TASK predicts that N_i point defect near the SiO2-on-Si3N4 interface (d = 1.1 Å into a-SiO2 (interface 2), coordination 1 N + 1 Si for charge +1 and 3 Si for charge -3) (remark: one site in one model; includes a wider rearrangement of the stack; the defect moves or rebonds away from this site; not converged with the cell's size; an unsure charge correction; the same calculation in HSE06 missed its lab check) has an effective correlation energy U for defect charge q = -2 of -0.74 eV. harmonic transition-state theory on r2SCAN+rVV10//rev-vdW-DF2 predicts that the elementary step AlHCl2* + * → AlHCl* + Cl* on NiAl(100) with Al termination (remark: the same calculation in rev-vdW-DF2 missed its lab check on barriers) has a log10(k_f/s⁻¹) at 200 °C of 10.5, a log10(k_f/s⁻¹) at 300 °C of 10.9, a log10(k_f/s⁻¹) at 400 °C of 11.2, a log10(k_rev/s⁻¹) at 300 °C, per site at unit coverages of 7.4 and a base-10 logarithm of the reactive sticking coefficient at 300 °C of 0.0.